First-principles data

AgCoNi2 in Imm2
functional: PBEsol+DMFT
largest long-lived d-shell local moment in the paramagnetic state: 1.372 μ_B
max. instantaneous d moment: 1.763 μ_B
quasi-particle mass in units of the bare band mass: 3.326

tetragonal Ga2 Ge1 Ir4 Pb1 Sr4 in I4mm, No. 107
functional: r²SCAN-L
calculated VBM–CBM gap: 0.00 eV